Simulation summary

formula & case & method & remark & result \\
\hline
reaction Rh(cyclo[CH2CHCHCHCHCH])(MeCp)* → Rh(MeCp)* + cyclo[CH2CHCHCHCHCH]* on Rh(100) & - & optB88-vdW//rev-vdW-DF2 & the same calculation in rev-vdW-DF2 missed its lab check; a bond is so stretched that an adsorbate may be little more than its pieces; the barrier may be too low, as DFT didn't follow the whole path & activation barrier relative to the adsorbed reactant 0.39 eV \\
HCOOH* → COOH* + H* on EtCp-precovered Ir(111) (1.2 EtCp/nm²) & surface cell area 1.61 nm² & optB88-vdW//rev-vdW-DF2 & the same calculation in rev-vdW-DF2 missed its lab check on clean surfaces' barriers & activation barrier relative to the adsorbed reactant 0.63 eV; reverse barrier height, Eb,rev, from products at infinite separation on the surface 1.27 eV \\
CH3C(CH3)NH* dissociation to CH3C(CH2)NH* + H* on the HfN(100) surface exposing both Hf and N & - & RPBE//rev-vdW-DF2 & the barrier may be far too high, as the path may not begin at the reactant's lowest pose & activation barrier relative to the adsorbed reactant 0.87 eV; transition-state energy relative to the gas-phase reactant 0.01 eV \\
reaction Ta(HN(CH3)2)(N(CH3)2)3N* → Ta(N(CH3)2)3N* + HN(CH3)2* on N-terminated ε-TaN(10-11) & - & rev-vdW-DF2 & this method missed its lab check & activation barrier relative to the adsorbed reactant 0.22 eV \\